First-principles data

crystal, symmetry, case, method, remark, result
IrIn, C2/m, "(100) surface, 6.5 Å film", r2SCAN meta-GGA, "doubtful: the cells may differ in a second way, such as a distortion that only some of them made, so their differences needn't come from the stated change", work function φ 4.10 eV
Ag₆GaAl, "P4/mmm, tetragonal", "Mg_Ag (next to 8 Ag and 4 Ga), 1 out of 24", DFT (PBEsol), doubtful, substitution energy E_sub -0.48 eV
Cr3C, Pnma, "(001) surface, 4.5 Å film", r²SCAN+rVV10, -, surface formation energy 3.32 J/m^2
Zr6PdIn, I4/mmm, "(100) surface, 8.8 Å film", HSE06 hybrid DFT, doubtful: it includes the strain energy of another functional's geometry, surface formation energy 1.57 J/m^2
CaCoNiGe₂, "I4̄m2, tetragonal", -, DFT (PBEsol), without LO-TO splitting, highest-frequency Γ mode without LO–TO splitting 280 1/cm
Ga₃Al₅P₅As₃, "Cm, monoclinic", "Si_Al (site 2 of 5), with 10% silicon", MS-B86bl, doubtful, net magnetic moment of the simulation cell (spin only) 0.318 μB; maximum local spin moment 0.025 μB
CrAg₃Se₄, "P4̄3m, cubic", "Cd_Ag, with 16.7% cadmium", r²SCAN+rVV10, -, density of states N(E) averaged over approximately E_F ± 0.4 eV 0.426 states/eV per atom; spin polarization ratio near the Fermi energy 37.38 %; net magnetic moment of the simulation cell (spin only) 3.27 μB; maximum local spin moment 2.250 μB
TaRuCoGa, "F4̄3m, cubic", -, r2SCAN meta-GGA, -, magnetic moment 0.25 μ_B/atom
SnSiGe₂, "P3m1, trigonal", "Vac_Ge⁰ (next to 3 Ge and 1 Sn), 32-atom simulation cell", PBEsol+D3(BJ), -, density of states N(E) averaged over approximately E_F ± 0.4 eV 0.221 states/eV per atom
pyrite-type PbO₂, -, "Rh_Pb, 1 out of 8", sX-LDA, "doubtful: the moment doesn't fit the electron count, so bands are partly filled on this k-mesh", calculated HOMO-LUMO gap 0.000 eV; net magnetic moment of the simulation cell (spin only) 1.25 μB; maximum local spin moment 1.014 μB
1T-TaS₂, -, "Hf_Ta, 1 out of 9", rVV10, -, density of states N(E) averaged over approximately E_F ± 0.4 eV 0.472 states/eV per atom
Fe₃Pt₄Ni₂ (001) surface, "C2/m, monoclinic", 7.6-Å-thick slab, DFT (PBEsol), -, work function φ 4.41 eV
Ba₈Au₅Ag, "I4̄, tetragonal", "Vac_Ba⁰ (next to 1 Ag and 2 Au), pure-element reservoirs, 28-atom supercell", MACE-MPA-0 (machine-learned potential), -, energy of formation 1.01 eV
Rb₂LiCrBr₆ (101̄0) surface, "P3̄m1, trigonal", 12.6-Å-thick slab, HSE06 hybrid DFT, -, electron affinity 3.37 eV
Hf₆VCN₆, "I4/mmm, tetragonal", -, DFT (PBEsol), -, density of states N(E) averaged over approximately E_F ± 0.4 eV 0.376 states/eV per atom
H₈N₂IBr, "P4mm, tetragonal", -, r²SCAN+D3(BJ), -, calculated band gap 4.37 eV
Ag₈Al (100) surface, "I4/mmm, tetragonal", 12.8-Å-thick slab, r2SCAN meta-GGA, -, avg. NN distance r_NN 2.815 angstrom; film thickness (nucleus to nucleus) 11.33 angstrom; closest atom–atom distance 2.779 angstrom
CuAl2-type AgIn₂, -, "Ni_In, 1 out of 16", HSEsol, -, density of states N(E) averaged over approximately E_F ± 0.4 eV 0.338 states/eV per atom
SnGe₅, "P3m1, trigonal", "Vac_Ge⁰ (site 2 of 10), 48-site supercell, μ_Sn at the Sn-rich limit", mBEEF, doubtful: it includes the strain energy of another functional's geometry, energy of formation 2.77 eV
BaHfS₃ (101̄0) surface, "R3̄c, rhombohedral", 4.1-Å-thick slab, vdW-DF-C09, -, electron affinity 3.46 eV
Sc₃PdPt₂Sn₃, "P6̄2m, hexagonal", -, HSE06 hybrid DFT, doubtful: it includes the strain energy of another functional's geometry, ΔE_f -1.12 eV per atom
MgSn₂Pb₂Se₅, "Cm, monoclinic", -, r²SCAN+rVV10, doubtful: it includes the strain energy of another functional's geometry, ΔE_f -0.72 eV per atom
La₃Ti₂N₆, -, "(101) thin film, thickness t ≈ 8 Å (ordered-cell indices), V substitution at the outermost Ti sites", DFT (PBEsol), -, VBM depth below vacuum 4.18 eV
Na₂Ga₂GeS₆, "Fdd2, orthorhombic", "Vac_S⁰ (site 3 of 3), pure-element reservoirs, 44-atom supercell", DFT (PBEsol), -, energy of formation 1.55 eV
TaFe2Al, P4/mmm, "Zn substituting for Al, 1 in 8", optB88-vdW, doubtful: it includes the strain energy of another functional's geometry, substitution energy E_sub 1.33 eV
Mg₃Cu₈In, "Cm, monoclinic", "Mn_Cu (site 1 of 4), 1 out of 24", HSE06 hybrid DFT, -, density of states N(E) averaged over approximately E_F ± 0.4 eV 0.327 states/eV per atom; spin polarization ratio near the Fermi energy -0.89 %; maximum local spin moment 4.161 μB
HfZrVN₃ (010) surface, "Imm2, orthorhombic", 6.7-Å-thick slab, PBEsol+DMFT, -, maximum long-time d-shell magnetic moment in the paramagnetic phase 2.379 μB; highest instantaneous on-site magnetic moment of the d electrons 2.688 μB
RbAgAu₂Se₂, "C2/m, monoclinic", -, DFT (PBEsol), -, average electronic part of the relative permittivity 6.728; directionally averaged long-wavelength refractive index 2.594
Sn₂Si₇C (112̄0) surface, "R3m, rhombohedral", 3.8-Å-thick slab, r2SCAN meta-GGA, -, surface formation energy 1.06 J/m^2
Ta₄Mo, "R3̄m, rhombohedral", -, EAM (force field), -, lowest zone-center optical phonon frequency (negative if imaginary) 112.2 1/cm
FeCoZn (100) surface, "I4mm, tetragonal", 11.4-Å-thick slab, HISS, "doubtful: the cells may be in different spin or electronic states, so their differences needn't come from the stated change", magnetic moment 1.66 μ_B/atom
Cd₂Sn₂PSb₃, "C2, monoclinic", "Bi_Cd, with 25% bismuth", r2SCAN meta-GGA, -, "a 14.15 angstrom; b 6.638 angstrom; cell parameter along the c axis 6.197 angstrom; ⟨d_NN⟩ (dopant site, 4-fold coordination) 3.006 angstrom; relative change in volume per atom 1.996 %"